According to r2SCAN with semicore states, an O atom (bonded to 1 In and 3 Ga at 1.89 to 2.20 Å) in indium gallium oxide (amorphous, 1 In per 5 Ga) (defect-free, melt-quenched sample 4) (remark: such values missed their lab check; a learned potential made the glass) has a quadrupole coupling C_Q of ¹⁷O of 3.60 MHz.